Si52N56H16 model of Si-rich a-SiN:H with 13% hydrogen content, reaction Si-Si + H2O → Si-OH + H-Si of one molecule with one Si-Si bond, at one 2.37 Å bond picked for a low product, with the attacked Si bonded to 3 N and 1 Si, and the leaving Si to 3 N and 1 Si at angles of 98°, 98° and 117° to the bond by PBE0-D3(BJ) on r2SCAN+rVV10 geometries (remark: the same calculation in r2SCAN+rVV10 missed its lab check on reaction energies; the glass is a bond-switching model) → energy of reaction from the separated gas molecule and glass, negative when energetically favored -2.86 eV
α-cristobalite SiO2(101) with 4.9 single silanols per nm², C atom (in C9H22N3, which has no bond to the surface; bonded to 3 N) of reacted N,N'-diisopropyl-N'',N''-dimethylguanidine (turned into C9H22N3 (with H from the slab, with no bond to the surface)), coverage 0.61 per nm² by r2SCAN on r2SCAN+rVV10 geometries (remark: other products may be lower) → ground-state Bader charge of C 1.76 e, QTAIM charge of C in the presence of the core hole, including the hole's charge 0.20 e, adsorbate Bader electron gain in the core-hole state (overstates charge transfer) 0.10
V_O near the interface of m-ZrO2 (001) over amorphous SiO2, 4.9 Å into the amorphous SiO2 from interface 1, at a site bonded to 2 Si, Fermi level at the VBM of monoclinic ZrO2, against O2 molecules by r2SCAN (remark: one site in one model; not checked against measurements) → E_f (q = +2) 3.98 eV, E_f (q = +1) 5.13 eV, E_f (q = 0) 5.77 eV
NH2 adsorbed on Al/Sc-terminated Al3Sc(111) by rev-vdW-DF2 → net atoms-in-molecules (AIM) charge of the adsorbate -0.81 e, Δφ on adsorption at 1.16 nm² per adsorbate -0.30 eV, ω_max of the adsorbate (harmonic) 3401 cm⁻¹
MoI3* → MoI2* + I* on Mo(110) by harmonic transition-state theory on r2SCAN+rVV10//rev-vdW-DF2 (remark: the same calculation in rev-vdW-DF2 missed its lab check on barriers; a bond is so stretched that an adsorbate may be little more than its pieces; the barrier may be too low, as DFT didn't follow the whole path) → base-10 logarithm of the forward reaction rate constant in s⁻¹ at 200 °C 10.8, base-10 logarithm of the forward reaction rate constant in s⁻¹ at 300 °C 11.1, base-10 logarithm of the forward reaction rate constant in s⁻¹ at 400 °C 11.3, log₁₀(k_−1/s⁻¹), reverse step, per site with θ = 1 for each reacting adsorbate, T = 300 °C 8.2
a shorted capacitor of wurtzite ZnO (0001) between Au(111) electrodes, 8 cation planes thick, fcc Au strained to fit the film, abrupt single-domain model by r2SCAN+rVV10 (remark: not checked against measurements; an electrode reconstructed; carriers spilled into the film in r2SCAN+rVV10, so barriers and fields reflect a pinned band edge, not the interface) → E_z in the film (+z along the out-of-plane polarization) -3.2 MV/cm
a-In–Ga–Zn–O with cation ratio In:Ga:Zn = 4:1:1, In atom (bonded to 6 O; 3.97 Å from the defect) at an O vacancy holding one H (charge -1; as H on metal; the missing O was bonded to 1 In and 2 Ga; nearest metals Zn at 1.7 Å, In at 1.8 Å, In at 2.3 Å, In at 2.4 Å and Ga at 3.5 Å) by r2SCAN (remark: not checked against measurements; a learned potential made the glass; metals trap two of the electrons, and in HSE06 such forms are almost never as stable as charge +1; without the cell's charged background, about 0.2 eV higher per unit of positive charge; with the core hole its sign may differ) → initial-state ΔBE(In 1s) vs. the In mean in the defect-free film 0.14 eV, In 1s binding energy shift without final-state effects, relative to the same atom in the absence of the defect 0.21 eV
Si(110), with one H on each top Si atom, etch step (*Si)(*SiH)2Si(OH) + H2O(g) + H2O(g) → (*Si)(*SiH)Si(OH)2 + *SiH2 + H2O(g) (H2O breaking the Si-Si chain bond, with a second H2O as the proton's relay), 1.25 nm² cell by RPBE//r2SCAN+rVV10 (remark: not checked against measurements) → energy change on co-adsorbing the two unreacted molecules (negative means bound) -0.35 eV, net energy change from isolated reactants to isolated products 0.84 eV, adsorbed product complex energy with respect to the isolated reactants 0.84 eV, energy required to desorb the volatile reaction product 0.00 eV